Simulation summary

With HSE, we obtain for an Al–Y defect pair (Al_{La}–Y_{La}) in A-type lanthanum sesquioxide (charge -1, spin 1/2, about Cs symmetry, nucleus: La with 7 O at 2.34 to 2.74 Å, 6.64 Å from the atom with the most spin, mean of 2 alike) (remark: the isotropic part lacks core polarization) a smallest-magnitude principal value of the ¹³⁹La hyperfine tensor of 14.2 MHz, an intermediate-magnitude principal value of the ¹³⁹La hyperfine tensor of 14.7 MHz and a largest-magnitude principal value of the ¹³⁹La hyperfine tensor of 15.1 MHz.